Calculated properties

1. Fm-3m Mg2Ge (111) on top of R-3c Fe2O3 (0001): r2SCAN+rVV10 with HSE06 band edges valence-band offset (Mg2Ge minus Fe2O3) 2.54 eV, conduction-band offset (Mg2Ge minus Fe2O3) -0.48 eV
2. Ge (001)/NbGa3 interface: r2SCAN with HSE06 band edges (remark: this method failed its lab check) n-type Schottky barrier 0.56 eV, p-type Schottky barrier 0.09 eV
3. Pt(111) on IrO2(101) (rutile structure): r2SCAN+rVV10 work of separation W_sep 2.34 J/m^2, interfacial work of adhesion (bounded above by 2γ of the metal) 2.34 J/m^2, contact angle (CA) 83 deg, vertical distance across the interface 1.82 Å
4. Ir (111)/BaO-terminated BaSnO3 (001) (cubic perovskite type): r2SCAN+rVV10 (remark: the interface didn't stay intact) vertical distance across the interface 2.39 Å
5. crystalline Ti3ZrC4 on amorphous Al2O3 with 4.5 O/nm² between them: r²SCAN (remark: a learned potential made the glass; this method failed its lab check) gate electrode EWF 3.974 eV
6. P63/mmc Be(0001) on Pm-3m SrTiO3(110): r2SCAN+rVV10 with HSE06 band edges (remark: this method failed a lab check: a barrier's change between two metals on one substrate) n-type Schottky barrier 0.10 eV, p-type Schottky barrier 3.24 eV
7. Fm-3m Cs2TeCl6 (100) with a P2/c YTaO4 (001) overlayer: r2SCAN+rVV10 work of separation W_sep 0.35 J/m^2, minimum distance across the interface d_min 2.83 Å, interface dipole barrier 1.69 eV
8. phosphorene on MoSeTe: r2SCAN+rVV10 with HSE06 band edges conduction-band offset (phosphorene minus MoSeTe) -0.365 eV
9. TiAl (101)/YF3 (111) (β-YF3 type): r2SCAN+rVV10 (remark: this method failed a lab check: a work of adhesion's change between two substrates) work of separation W_sep 0.89 J/m^2, interfacial work of adhesion (bounded above by 2γ of the metal) 0.89 J/m^2, contact angle (CA) 124 deg
10. I4/mmm Dy2O2Te(101) on P-3m1 MgI2(0001): r2SCAN+rVV10 work of separation W_sep 0.32 J/m^2, minimum distance across the interface d_min 3.28 Å, interface dipole barrier 0.07 eV
11. Ibam SiS2 (100) with a P-3m1 Sb2Te (0001) overlayer: r2SCAN+rVV10 minimum distance across the interface d_min 3.76 Å, interface dipole barrier 0.05 eV
12. InP/In0.6875Al0.3125As0.4375P0.5625, strained to InP (001): HSE06 with spin–orbit coupling conduction-band offset (In0.6875Al0.3125As0.4375P0.5625 minus InP) 0.216 eV, valence-band offset (InP minus In0.6875Al0.3125As0.4375P0.5625) -0.091 eV, calculated band gap of InP 1.384 eV, calculated band gap of In0.6875Al0.3125As0.4375P0.5625 1.509 eV
13. Sc on Si(110): r2SCAN with HSE06 band edges n-type Schottky barrier 0.36 eV, p-type Schottky barrier 0.76 eV [expt.: Sc on Si: Schottky barrier for electrons = 0.3 eV (lightly doped n-type, diode saturation current); Sc on Si (amorphous, a-Si:H): Schottky barrier for holes = 0.97 eV (film, hydrogenated amorphous Si, p-type, no intentional insulating layer, dark I-V)]
14. I41/amd HfSiO4(101) on monolayer MoS2: r2SCAN+rVV10 (remark: an idealized interface; this method failed its lab check) inverse interface capacitance 1/Ci (ions frozen) 7.5 m²/F, excess equivalent oxide thickness Δteq at fixed ionic positions 2.6 Å
15. AlAs (110)/Nb3Pt interface: r²SCAN interfacial energy γ 1.07 J/m^2
16. Ti (0001)/ThO2 (110) (fluorite type): r2SCAN+rVV10 vertical distance across the interface 1.51 Å
17. Ru (0001)/SrO (110) (rock salt type): r2SCAN+rVV10 (remark: this method failed a lab check: a work of adhesion's change between two substrates) work of separation W_sep 1.36 J/m^2, interfacial work of adhesion (bounded above by 2γ of the metal) 1.36 J/m^2, contact angle (CA) 125 deg
18. I-42d CuAlSe2(101) on P63/mmc MoS2(0001): r2SCAN+rVV10 with HSE06 band edges valence-band offset (CuAlSe2 minus MoS2) 0.18 eV, conduction-band offset (CuAlSe2 minus MoS2) 1.04 eV
19. Pm-3m NbRh3 (100) contact to Im-3 IrAs3 (100): r2SCAN+rVV10 with HSE06 band edges (remark: this method failed a lab check: a barrier's change between two metals on one substrate) n-type Schottky barrier 1.02 eV, p-type Schottky barrier -0.29 eV
20. P63mc CdS (10-10) on top of R-3m CuInO2 (01-12): r2SCAN+rVV10 with HSE06 band edges valence-band offset (CdS minus CuInO2) -0.71 eV, conduction-band offset (CdS minus CuInO2) -0.20 eV
21. 4H-SiC channel with a Tb0.9B0.1O1.5 dielectric: dielectric-dependent PBE0 (remark: a learned potential made the glass; 4f levels left out) calculated gate dielectric bandgap 5.743 eV
22. Pb3Sc on amorphous Al2O3: r2SCAN with HSE06 band edges (remark: a learned potential made the glass; doubtful) p-type Schottky barrier 4.605 eV
23. I4/mmm Ca4Bi2O (001) with a Pnma GeSe (100) overlayer: r2SCAN+rVV10 work of separation W_sep 0.65 J/m^2, minimum distance across the interface d_min 2.99 Å, interface dipole barrier 0.55 eV
24. SrHfxGe1−xO3 (x = 0.5)/BaTiO3, strained to SrTiO3 (001): a dielectric-dependent hybrid with spin–orbit coupling valence-band offset (SrHf0.5Ge0.5O3 minus BaTiO3) -0.693 eV, calculated band gap of SrHf0.5Ge0.5O3 7.176 eV, calculated band gap of BaTiO3 3.203 eV